DFT results

crystal & symmetry & case & theory & remark & result \\
\hline
F/4H-SiC(11-20) at 11.2 F per nm², starting from the bare surface & - & 1.07 nm² supercell & rev-vdW-DF2//r2SCAN+rVV10 & a rebuilt layer, which a real surface needn't reach; r2SCAN+rVV10 missed its lab check on level shifts & vacuum-level shift ΔE_vac from the unmodified surface, with the slab-interior potential as reference 1.30 eV \\
HfO2(-111) (monoclinic, hydroxylated, 2.3 terminal OH + 2.3 bridging OH + 2.3 H2O per nm²) & - & Hf atom (bonded to 4 N, and to O of the surface) of intact adsorbed Hf(NMe2)4, surface concentration Γ = 0.76 nm⁻² & r2SCAN on r2SCAN+rVV10 geometries & at best metastable, as a reacted form is lower; a bond of the surface opens & Q_Bader of Hf (ground state) 2.39 e; Bader charge of Hf with the core hole (hole charge included) 2.38 e; number of electrons gained by the adsorbate on core-hole formation from Bader analysis, which overestimates the charge transfer 0.16 \\
Si dangling bond with mixed Ge/O/Si backbonding near the interface of a HfO2/SiO2 stack on Si0.75Ge0.25(001) pseudomorphic to Si & - & 0.6 Å into the Si0.75Ge0.25 from interface 1, the upper (001) face of Si0.75Ge0.25 against SiO2, total charge 0, reaction: Si• + H2O → Si-OH + H & RPBE + transition-state theory with a kT/h prefactor & one path at one site in one model; the released atom ends up bonded, not free; an end point may not be fully relaxed; the path dips below its start; not checked against measurements & log10 k_f (k_f in s⁻¹, ZPE-corrected) at 125 °C 11.0; log10 k_f (k_f in s⁻¹, ZPE-corrected) at 400 °C 12.0 \\
gas-phase abstraction by Cl from Al(CH3CH(CH3)O)(CH3)2, giving Al(CH3CH(CH2)O)(CH3)2 + HCl & - & - & ωB97X-D3(BJ) & - & change in entropy from reactants to products at 298 K and 1 bar 22.0 J/(mol K); ΣZPE(products) − ΣZPE(reactants) -21.1 kJ mol⁻¹ \\
tetragonal germanium dioxide & - & Ag diffusing interstitially, path: the lowest for long-range travel along one line, charge +1 & DFT (PBEsol) & a rival form or path lies close; not checked against measurements & lowest principal value of the elastic dipole difference, saddle point minus orientation-averaged ground state (positive = expansive) -3.3 eV; intermediate principal value of the saddle-point elastic dipole tensor relative to the orientation-averaged ground state (positive = expansive) 1.2 eV; maximum eigenvalue of the elastic dipole difference P_saddle − ⟨P_gs⟩, with ⟨ ⟩ the average over orientations (positive = expansive) 9.1 eV \\
zinc-blende GaP & F-43m & Rh on Ga's site, net spin 2 μB at charge 0 and 3 μB at charge -1, in a metastable form at charge 0 & DD-r2SCAN & such values missed their lab check & PL band width W(0 K) for electron capture by the 0 state 0.15 eV; full width at half maximum of the emission band at 0 K for hole capture at charge -1 0.14 eV \\
β-Si3N4(0001) with mixed NH2 (6.0 per nm²) and NH (6.0 per nm²) termination & - & reaction N-H* + MnCp2 → N-Mn(C5H5)* + CpH (first ligand exchange), 1.50 nm² supercell & HSE06-D3(BJ)//r2SCAN+rVV10 & not checked against measurements; a bond of the adsorbed molecule has already changed & adsorption energy prior to reaction, negative for binding -1.04 eV \\
cubic boron nitride & - & Mg-on-B substitution next to a Mg-on-B substitution, charge -1, spin 1/2, about C2v symmetry, nucleus: Mg with 4 N at 1.82 to 1.86 Å, part of the defect, 1.86 Å from the atom with the most spin, mean of 2 alike & r2SCAN on HSE06 geometries & - & C_Q(²⁵Mg) 16.1 MHz; Voronoi spin population of the atom 0.015 electrons \\
gaseous CF2C(OH)CHC(CF3)OH & - & 10 Pa in 100 Pa of N2 & unimolecular rate theory on r2SCAN-D4//PBE0-D3(BJ) & the same calculation in ωB97M-V missed its lab check on main-group rates; faster routes may be missing & log10 of the total unimolecular decomposition rate constant in s⁻¹ at 100 °C, one-step channels -10.0; log10 of the total unimolecular decomposition rate constant in s⁻¹ at 200 °C, one-step channels -5.0; log10 of the total unimolecular decomposition rate constant in s⁻¹ at 300 °C, one-step channels -1.7; log10 of the total unimolecular decomposition rate constant in s⁻¹ at 400 °C, one-step channels 0.5; T_dec (total one-step unimolecular decomposition rate = 0.01 s⁻¹) 290 °C \\
amorphous multicomponent oxide with In, Ga and Zn cations in a mole ratio of 4:1:1 & - & O atom (neighbours Ga at 1.83 Å (which has 4 O), Ga at 2.07 Å (5 O), In at 2.26 Å (6 O), In at 2.45 Å (6 O)), defect-free, melt-quenched sample 6, broadened by 1 eV, energy scale aligned to the experimental peak of ZnO & r2SCAN with half a core hole & not checked against measurements; a learned potential made the glass & O K-edge σ_abs at peak 1 of 3 1.36 Mb; O K-edge absorption cross section at the 2nd of 3 peaks 0.94 Mb; O K-edge XANES intensity at the top of peak 3 of 3 (as a cross section) 0.79 Mb \\
glassy Zr2Al2O7 & - & reaction Zr-O + NH3 → Zr-NH2 + H-O of one molecule with one Zr-O bond, single 2.03 Å Zr–O bond, a low-TS, low-product choice, attacked Zr linked to 7 O, leaving O linked to 1 Al and 2 Zr at angles of 104° and 129° to the bond & transition-state theory on r2SCAN+rVV10 & not checked against measurements; a learned potential made the glass; other bonds change too; may be several orders of magnitude too high; the search is unsure in glasses with a metal; the attacked bond doesn't fully break; no tunnelling or back reaction & log₁₀ k_eff (effective rate per bond in s⁻¹, equilibrium with 1 bar gas, 25 °C) -14.3 \\
the reaction HCOOH* → HCO* + OH* on Mo(321) precovered with 3.6 N(CH3)2 per nm² & - & 1.11 nm² cell & harmonic transition-state theory on r2SCAN+rVV10//rev-vdW-DF2 & the same calculation in rev-vdW-DF2 missed its lab check on clean surfaces' barriers; any barrier to entering the layer is left out; only an estimate, as no saddle converged & log10 γ (reaction probability per gas-phase collision with the surface, no blocking by the layer, 300 °C) 0.0 \\